First-principles data

Compound  Symmetry  Theory  Result
SrZnGa  Imm2  HSE06  density of states within about 0.4 eV of the Fermi energy 0.351 states/eV per atom
Zr2HfS6  P-31m  r²SCAN+D3(BJ)  harmonic mean of the directional hole effective masses 0.793 m_0